crystal & symmetry & case & theory & remark & result \\
\hline
clean NiSi(010) surface (indexed in Pnma with b as the shortest axis) & - & surface Si atom (bonded to 4 Ni and Si, and to C of the adsorbate; 0.1 Å above the adsorbate-free surface's top heavy atom) beside reacted EtCOOH (split into C3H5O (on Ni and Si) and OH (on Si)), coverage 0.89 × 10¹⁴ cm⁻² & r²SCAN on r²SCAN+rVV10 geometries & the thin slab distorts; the surface is metastable, as it has a lower form; other products may be lower & ground-state q_Bader(Si) 1.02 e; Bader charge of Si with the core hole (hole charge included) 0.18 e \\
bare TiN(100) surface & - & Si atom (bonded to 3 Cl, and to Ti of the surface) of intact adsorbed Si2Cl6, coverage 0.86 × 10¹⁴ cm⁻² & r²SCAN on r²SCAN+rVV10 geometries & partly dissociated, with a bond stretched by over 18% & ground-state q_Bader(Si) 1.55 e; Bader charge of Si with the core hole (hole charge included) 1.00 e; adsorbate's uptake of Bader electrons in response to core ionisation (overstates the charge transfer) 0.82 \\
bare, unpassivated amorphous InGaZnO4 & - & Si atom (in SiH3; bonded to 3 H, and to O of the surface; one of 2 alike) of reacted Si2H6 (split into H3OSi (with O from the slab, with no bond to the surface) and SiH3 (on O)), coverage 0.86 × 10¹⁴ cm⁻² & r²SCAN on r²SCAN+rVV10 geometries & one small patch, and a learned potential made the glass; other products may be lower & ground-state q_Bader(Si) 2.79 e; Bader charge of Si with the core hole (hole charge included) 2.23 e; adsorbate's uptake of Bader electrons in response to core ionisation (overstates the charge transfer) 0.23; highest minus lowest initial-state Si 2p3/2 core-level shift (CLS) among like atoms 0.33 eV \\
4H-silicon carbide & P63mc, No. 186 & boron substitutional on silicon (BSi), 4H polytype, charge -1, on the Si site with 4 C at 1.89 to 1.90 Å, atom: Si with 4 C at 1.88 to 1.91 Å, 3.0 Å from the defect & r2SCAN meta-GGA & - & Si Bader charge q (ground state) 2.71 e; Si Bader charge variation ΔQ with respect to the perfect lattice -0.02 e \\